Within PET-OMAD-S (machine-learned potential), CuRu in R-3m is found to have a heat of formation of 0.3 eV per atom.

Within RPBE, the Cl_O defect (next to 1 Ti and 2 Zr) in O4TiZr in Pmc21 (1 in 16) (remark: doubtful: it includes the strain energy of another functional's geometry) is found to have a substitution energy of 3.1 eV.

A two-dimensional crystal of GaInSSe in R3m (2 layers) was studied in PBE0@PBE, where its calculated Eg equals 2.7 eV.

Within PET-OMAD-S (machine-learned potential), the H_i⁰ defect in O5Ta2 in Cmmm (28-atom cell, Ta-rich) is found to have an E_form of -0.4 eV.

Within DFT-PBEsol, OSSn in P213 is found to have a mean atomic volume of 16 Å3/atom.

A two-dimensional crystal of AsB in P63/mmc (1 layer) was studied in rev-vdW-DF2, where its IP equals 5.1 eV.

Within PBEsol+D3(BJ), the (0001) surface of α-quartz O2Si (7.4 Å film) is found to have an EA of 4.9 eV. In the lab, O2Si (amorphous) shows an electron affinity of 0.9 eV (300 K, approximate).

Within PET-OMat-S (machine-learned potential), the H_i⁰ defect in Fe in I4/mmm (32-atom cell, from the pure elements) (remark: doubtful) is found to have an E_form of 0.2 eV.

Within DFT-PBE, the Ti_Sc defect (site 1 of 2) in N5Sc3Y2 in C2/m (1 in 9) (remark: doubtful: it includes the strain energy of another functional's geometry) is found to have a substitution energy of 0.4 eV.

CoNiPd2 in Cmmm was studied in PET-OMat-S (machine-learned potential), where its incompressibility equals 155 GPa.

The (11-20) surface of Cu2Pt in P-3m1 (4.0 Å film) was studied in LDA (VWN), where its calculated Eg equals 0.0 eV.

Within DFT-PBEsol, the Va_Zn⁰ defect in BeSe2Zn in P3m1 (36-atom cell) is found to have a calculated largest gap near EF of 2.149 eV and a calculated ε(lowest unoccupied) − ε(highest occupied) of 0.000 eV.

A two-dimensional crystal of 1T-SSeSn (3 layers) was studied in PBE+D3, where its hole conductivity effective mass (directional harmonic mean) equals 0.396 m_0.

The H_i⁰ defect in face-centered cubic Ti (27-atom cell, from the pure elements) was studied in revPBE (remark: doubtful: it includes the strain energy of another functional's geometry), where its E_form equals -0.5 eV.

Ga4As3P in P-43m was studied in GFN1-xTB (tight binding), where its speed of sound (shear waves, polycrystal) equals 2.501 km/s and its Debye temperature from elastic wave velocities equals 289.6 K.

Within DFT-PBE, GePt2Si in Pmn21 is found to have an electronic DOS in a window of about ±0.2 eV centered on the Fermi energy of 0.234 states/eV per atom.

Within SevenNet-l3i5 (machine-learned potential), Mn substituting for Co in Co in Fm-3m (1 in 27) is found to have a substitution energy of 0.6 eV.

The Ni_Co defect in CoRh in P-6m2 (1 in 18) was studied in DFT-PBEsol, where its substitution energy equals 0.0 eV.

The (010) surface of Al2GaP3 in Cc (5.8 Å film) was studied in HSE06@PBE, where its calculated direct gap Eg,dir equals 1.115 eV.

The (110) surface of NbO in Pm-3m (16.8 Å film) was studied in DFT (r2SCAN), where its electronic DOS in a window of about ±0.2 eV centered on the Fermi energy equals 0.449 states/eV per atom.

The (110) surface of Al2CuNi in P4/mmm (8.2 Å film) was studied in PET-OMat-S (machine-learned potential), where its surface energy equals 1.3 J m⁻².

Within MACE-MPA-0 (machine-learned potential), PtPdNi2Ge4 in Pm is found to have a heat of formation of -0.4 eV per atom.

Within DFT (r2SCAN), WAsBr in Pm is found to have a calculated Eg of 0.0 eV.

Within vdW-DF, the (11-20) surface of InAlO3 in R3c (10.3 Å film) is found to have an EA of 4.8 eV.

Within PET-OMat-S (machine-learned potential), Ge2Hf3Si6Zr in C2 is found to have a heat of formation of -0.5 eV per atom.

Within DFT-PBEsol, AlGaIn2N8Sc4 in Cm is found to have a volumetric mass density of 5.845 g cm⁻³, a mean nearest-neighbour distance of 2.177 Å, an a-axis lattice constant of 20.42 Å, a b of 3.154 Å, a c lattice constant of 5.475 Å and a lattice parameter β (conventional cell) of 94.91 °.

N substituting for O in a sheet of YOI (1 in 8) was studied in DFT-PBEsol, where its substitution energy equals 5.5 eV.

The Al_Sn⁰ defect in AlHN2Sn in P-6m2 (30-atom cell) was studied in rSCAN (remark: doubtful), where its total spin moment ms of the cell equals 0.382 μ_B and its largest on-site spin moment equals 0.054 μ_B.

Within DFT (r2SCAN), the Hg_In defect (next to 3 As and 1 P) in As3In5P2 in Cm (1 in 15) is found to have a substitution energy of 1.6 eV.

The (100) surface of Fe4Ni in C2/m (17.2 Å film) was studied in revPBE, where its net magnetization equals 2.2 μB/atom.

The (100) surface of OSeZr in P4/nmm (3.6 Å film) was studied in HSE06@PBE, where its calculated direct gap Eg,dir equals 2.742 eV.

AlGaSb2 in R3m was studied in DFT-PBE, where its calculated ε(lowest unoccupied) − ε(highest occupied) equals 0.151 eV.